DFT results

We ran rev-vdW-DF2//r²SCAN+rVV10 on the reaction [C6H6N]* + Hf(MeCp)2Me2 → Me* + [C6H6N]Hf(MeCp)2Me (Hf(MeCp)2Me2 = dimethylbis(methylcyclopentadienyl)hafnium) at a full inhibitor layer of aniline (bound by aniline + OH* → C6H6N* + H2O; 4.2 per nm²) on OH-terminated amorphous HfO2 (6.7 OH nm⁻²) (1.19 nm² cell) (remark: not checked against measurements; a higher saddle may lie on the way; from a constrained structure, not a true saddle; one patch of a glass that a learned potential made) and found that its TS energy relative to separated reactants is 1.72 eV.